the calcium niobium bismuth oxide CaNbBi$_2$O$_8$ in #65 was studied in r2SCAN+D3(BJ), where its density of states within about 0.4 eV of the Fermi level equals 0.154 states/eV per atom.

Within DFT-LDA, a neutral Sn antisite on the Bi site in Au-In-Sn-Bi compound Au$_2$In$_2$SnBi in #160 (24-atom simulation cell) is found to have a density of states within about 0.4 eV of the Fermi level of 0.409 states/eV per atom.

Within SG4, a Se-on-S substitution (site 3 of 4) in hafnium zirconium tantalum sulfide HfZr$_2$TaS$_8$ in #12 (substitution level 1/16) is found to have a density of states within about 0.4 eV of the Fermi level of 0.290 states/eV per atom.

Ti3VPdSi3 in Pm was studied in r2SCAN+SOC, where its density of states within about 0.4 eV of the Fermi level equals 0.843 states/eV per atom.

Mo3Ru in Pm-3n was studied in hybrid DFT (HSE06), where its density of states within about 0.4 eV of the Fermi level equals 0.852 states/eV per atom.

the calcium cobalt boride CaCo$_3$B$_2$ in #191 was studied in TM, where its density of states within about 0.4 eV of the Fermi level equals 0.428 states/eV per atom.

Within DFT (r2SCAN), V6CoPd in Pm-3 is found to have a density of states within about 0.4 eV of the Fermi level of 1.189 states/eV per atom.

An As-on-S substitution (next to 2 Sn and 1 Ta) in S$_4$Se$_4$Sn$_3$Ta in #10 (substitution level 1/8) was studied in rVV10, where its density of states within about 0.4 eV of the Fermi level equals 0.213 states/eV per atom.

Within hybrid DFT (HSE06), the strontium bismuth telluride Sr$_4$BiTe$_3$ in #221 is found to have a density of states within about 0.4 eV of the Fermi level of 0.466 states/eV per atom.

Within DFT (PBEsol), the Sr-Ga compound Sr$_5$Ga$_2$ in #15 is found to have a density of states within about 0.4 eV of the Fermi level of 1.064 states/eV per atom, a shear modulus (Hill average) of 8.88 GPa, a Young's modulus (Hill average) of 23.11 GPa, a Poisson's ratio (Hill average) of 0.302, a longitudinal speed of sound in a polycrystal of 2.975 km/s and a transverse speed of sound in a polycrystal of 1.584 km/s.

Within DFT (r2SCAN), Te substituting for Se in Y4CuSeS2 in P2/m (1 in 4) is found to have a density of states within about 0.4 eV of the Fermi level of 0.506 states/eV per atom.

A Co-on-Ni substitution (next to 2 Ir and 10 Ni) in Ir-Ni compound IrNi$_7$ in #225 (substitution level 1/28) was studied in DFT (PBEsol), where its density of states within about 0.4 eV of the Fermi level equals 1.536 states/eV per atom, its spin polarisation near the Fermi level equals -42.99 %, its net spin moment of the cell equals 19.62 μB and its largest spin moment on one atom equals 1.726 μB.

A Mo-on-Sr substitution in infinite-layer CuO$_2$Sr in #123 (substitution level 1/8) was studied in PBEsol+U (remark: doubtful: the run may have ended in a false, metastable or unconverged electronic or spin state), where its density of states within about 0.4 eV of the Fermi level equals 0.182 states/eV per atom, its spin polarisation near the Fermi level equals -15.81 %, its net spin moment of the cell equals 0.250 μB and its largest spin moment on one atom equals 0.270 μB.

Within r2SCAN+rVV10, a Pd-on-Cu substitution in Co-Cu compound Co$_3$Cu in #187 (12.5% Pd doping) is found to have a density of states within about 0.4 eV of the Fermi level of 0.716 states/eV per atom, a spin polarisation near the Fermi level of -63.85 %, a net spin moment of the cell of 42.65 μB and a largest spin moment on one atom of 1.919 μB.

Sc substituting for Zr in ZrV2Ga4 in I4/mmm (1 in 4) was studied in DFT (PBEsol), where its density of states within about 0.4 eV of the Fermi level equals 0.495 states/eV per atom.

Within DFT (PBEsol), a neutral O vacancy (3-fold site) in YWO4 in C2/c (24-atom cell) (remark: doubtful: the average over energy may be far from the value at the Fermi level itself, and can even change the other way) is found to have a density of states within about 0.4 eV of the Fermi level of 0.302 states/eV per atom.

Rh2CoAl4 in P4/mmm was studied in HSE12, where its density of states within about 0.4 eV of the Fermi level equals 0.259 states/eV per atom.

Within DFT (r2SCAN), a Co-on-Pd substitution in Pd-Cu-Al compound PdCuAl$_2$ in #225 (substitution level 1/8) is found to have a density of states within about 0.4 eV of the Fermi level of 0.230 states/eV per atom.

In substituting for Ga (3-fold site) in BaMg2Ga6 in Immm (1 in 24) was studied in DFT-LDA, where its density of states within about 0.4 eV of the Fermi level equals 0.330 states/eV per atom.

Within OFR2, the barium platinum antimonide BaPt$_2$Sb$_2$ in #12 is found to have a density of states within about 0.4 eV of the Fermi level of 0.510 states/eV per atom.

An Ag-on-Hg substitution in HgS$_2$TeZn$_2$ in #44 (substitution level 1/5) was studied in DFT (PBEsol), where its density of states within about 0.4 eV of the Fermi level equals 0.092 states/eV per atom.

Within BEEF-vdW, a Pt-on-Ru substitution in La-Ru-Ga compound LaRu$_2$Ga$_2$ in #139 (substitution level 1/10) is found to have a density of states within about 0.4 eV of the Fermi level of 0.681 states/eV per atom.

Within WC, As$_3$N$_2$Ni$_4$SbSr$_4$ in #1 is found to have a density of states within about 0.4 eV of the Fermi level of 0.620 states/eV per atom.

A neutral W antisite on the Ta site in ordered Ta$_{0.5}$Nb$_{0.5}$W in #225 (32-atom simulation cell) was studied in BEEF-vdW, where its density of states within about 0.4 eV of the Fermi level equals 0.733 states/eV per atom.